| compound | case | theory | remark | result |
|---|---|---|---|---|
| one Sc atom on a substrate-free 1H-MoTe2 single layer with an isolated Te vacancy in the upper atomic plane of Te | - | HSE06+rVV10 on r2SCAN+rVV10 geometries | not checked against measurements | barrier to pass through the sheet from where it lands (from above) 3.47 eV; barrier to pass through the sheet from where it lands (from below) 0.55 eV |
| non-crystalline LaAlO3 | one He atom, lowest-energy site in one cell, centered 2.5 Å from the nearest atom of the pristine glass, shortest contact He–O 2.53 Å | r2SCAN+rVV10 | not checked against measurements; a learned potential made the glass | solution energy (from the free gas, negative if bound) 0.21 eV; zero-point correction to the solution energy 0.06 eV |
| gas-phase abstraction W((CH3)3CN)2(N(CH3)2)2 + OH → W((CH3)3CN)2(CH3NCH2)(N(CH3)2) + H2O | - | r2SCAN-D4//ωB97X-D3(BJ) | the same calculation in ωB97M-V missed its lab check on transition metals' reaction enthalpies | reaction enthalpy at 298 K -123.2 kJ/mol |
| H/Ru(0001) (1 ML, fcc hollow) | C atom (in a molecule with no bond to the surface; bonded to H and 2 C; one of 4 alike) of intact adsorbed benzotriazole, surface concentration Γ = 0.99 nm⁻² | r2SCAN on r2SCAN+rVV10 geometries | a charge-transfer final state, so the main line may lie higher | Bader charge of C (with the core hole, counting its charge) -1.26 e; adsorbate's gain of Bader electrons with the core hole (which overstates the charge transfer) 0.59 |